First-principles data

tetragonal LaFe₂Al₂B (P4/mmm) | DFT-r2SCAN | total magnetic moment per atom 0.0 Bohr magnetons per atom
rhombohedral Ca₃NbO₆ (R3̄) | DFT-r2SCAN | E_f -3.0 eV atom⁻¹
cubic Li₃Bi, (110)-oriented surface | DFT-r2SCAN | surface energy 0.5 J m-2
monoclinic Cu₂Au₅ (C2/c) | DFT-r2SCAN | volume per atom 16 Å^3/atom